We ran r²SCAN on SrCaZn2Ga2 in P-3m1 and found that its absorption cross section per unit volume of a small sphere in water from 400 to 700 nm is 22 μm²/μm³ and its absorption cross section per unit volume of a small sphere in water from 700 to 1350 nm is 4.7 μm²/μm³.
We ran r²SCAN on Fe3SnGe in R-3m and found that its imaginary part of the interband dielectric function at 0.5 eV is 41, its imaginary part of the interband dielectric function at 0.75 eV is 46, its imaginary part of the interband dielectric function at 1 eV is 47, its imaginary part of the interband dielectric function at 1.25 eV is 34, its imaginary part of the interband dielectric function at 1.5 eV is 30 and its imaginary part of the interband dielectric function at 2 eV is 20.
When CuMoO4 in P-1 is calculated with r2SCAN shifted to the HSE06 gap, the refractive index n (λ → ∞) is 2.28, the optical permittivity ε_opt is 5.20, the real refractive index (589 nm) is 2.38, the long-wavelength birefringence is 0.351, the birefringence (λ = 589 nm) is 0.432 and the Abbe no. is 16.
When SnI2 in P63mc is calculated with HSE06, the computed band gap is 2.33 eV. Measurements on SnI2 (C2/m) find a band gap of 2.4 eV.
When Mn2CoZnN in P4/mmm is calculated with r²SCAN, the Re(ε) at 633 nm is 1.1 and the imaginary permittivity ε″ at 633 nm is 17.
When LiGdSn in P63mc is calculated with r²SCAN, the ΔEf is -0.73 eV per atom.
We ran r²SCAN on Sr6ZnOs2O12 in C2/m and found that its energy offset ΔE to the next same-spin valence band is 0.01 eV.
We ran HSE06 on BiAuS2 in P1 and found that its computed direct gap Eg^dir is 1.43 eV, its computed band gap with SOC is 0.81 eV and its computed direct gap Eg,dir with spin-orbit coupling included is 1.05 eV.